Simulation summary

Formula & Symmetry & Method & Remark & Bulk/shear modulus ratio & v$_l$ [km s⁻¹] & Shear-wave speed c$_s$ [km s⁻¹] & Debye velocity [km s⁻¹] & T$_{Debye}$ [K] & Minimum lattice thermal conductivity κ$_{min}$ [W/m-K] \\
\hline
YZrCu$_2$ & P4/mmm & DFT-r2SCAN & metallic, and in good metals electrons carry most of the heat & 2.58 & 4.62 & 2.34 & 2.62 & 292 & 0.73 \\
Sc$_7$V$_9$O$_{24}$ & P1 & r2SCAN+U & - & 2.32 & 8.43 & 4.41 & 4.93 & 659 & 1.9 \\
RbAg$_2$IBr$_2$ & P2$_1$/m & r2SCAN+rVV10 & - & 2.32 & 2.11 & 1.10 & 1.23 & 116 & 0.24 \\
YMnZn11 & C2/m & DFT-r2SCAN & metallic, and in good metals electrons carry most of the heat & 1.60 & 4.84 & 2.83 & 3.14 & 377 & 0.95 \\